compound; symmetry; case; method; remark; result
Pt2GeSi; P21/m; (010) surface, 7.3 Å film; optB88-vdW; doubtful: it includes the strain energy of another functional's geometry; surface energy 1.4 J/m2
LaY3Se4; Pm-3m; Sr substituting for La, 25% Sr; DFT (LDA); -; N(E) within ~0.4 eV of EF 0.501 states/eV per atom
bismuth arsenide; R3m; neutral Bi-on-As antisite (Bi_As), supercell size: 32 atoms, chemical potential limit: As-rich; PET-MAD-S 1.6 (machine-learned potential); -; energy of formation 0.4 eV
FeCo3Ni4B4; Amm2; -; DFT-PBEsol; -; enthalpy of formation -0.3 eV atom⁻¹
Nb2WMoS8; Pmm2; Ta substitutional on Mo (Ta_Mo), 1 of 4 replaced; DFT (LDA); doubtful; N(E) within ~0.4 eV of EF 0.464 states/eV per atom
YSc4GaN6; P2/m; O substitutional on N (O_N) (site 2 of 4), 1 of 12 replaced; DFT (LDA); doubtful: it includes the strain energy of another functional's geometry; substitutional energy -3.2 eV
α-LiFeO2-type lithium indium oxide; -; (001) face, 7.1 Å thick film; MACE-MPA-0 (machine-learned potential); -; surface energy 0.8 J/m2
YInScAlO6; R3; Si substitutional on Al (Si_Al), 1 of 4 replaced; DFT-PBEsol; -; "calculated maximum bandgap in the neighbourhood of the Fermi energy 2.849 eV; calculated electronic gap between occupied and empty levels 0.000 eV"